AlB2-type TaB2, biaxial ε_∥ = +2.4%, (10-10) plane
functional: PET-MAD-S 1.6 (machine-learned potential)
lowest q = 0 optical phonon frequency ν_opt (minus sign if imaginary): 379.4 cm⁻¹

Mo3Ge4Si2 (space group C222)
functional: PBEsol
lowest q = 0 optical phonon frequency ν_opt (minus sign if imaginary): 132.3 cm⁻¹

HfNb3Zn4 (space group I4/mmm)
functional: MACE-MPA-0 (machine-learned potential)
lowest q = 0 optical phonon frequency ν_opt (minus sign if imaginary): 39.78 cm⁻¹

Au2HgCl2Br2 (space group C2), in the Ag2HgCl2Br2 lattice
functional: r2SCAN
lowest q = 0 optical phonon frequency ν_opt (minus sign if imaginary): -28.64 cm⁻¹

Ba2ZnSbO6 (space group Fm-3m)
functional: SevenNet-0 (machine-learned potential)
lowest q = 0 optical phonon frequency ν_opt (minus sign if imaginary): 75.84 cm⁻¹

In3Ga3PAs5 (space group Pmm2)
functional: PBEsol
lowest q = 0 optical phonon frequency ν_opt (minus sign if imaginary): 45.19 cm⁻¹

Sc3In3GaN7 (space group R3m)
functional: PBEsol
lowest q = 0 optical phonon frequency ν_opt (minus sign if imaginary): 65.41 cm⁻¹
orientationally averaged electronic relative permittivity ε_r,∞: 9.652
directionally averaged long-wavelength refractive index: 3.107

Mg4Mn4Si3Ge (space group I4mm), ε_[110] = +0.5%, uniaxial
functional: PBEsol
remark: not the ground state
lowest q = 0 optical phonon frequency ν_opt (minus sign if imaginary): 113.3 cm⁻¹